First-principles data

## Ni$_{6}$FeOs (C2/m, monoclinic), (001) biaxial strain, ε = +1.5%
DFT (PBE) results
V/N: 11.6 Å³ per atom

## FePd (Pm$\bar{3}$m, cubic)
PET-OMat-S (machine-learned potential) results
remark: not the ground state
formation energy: 0.06 eV atom⁻¹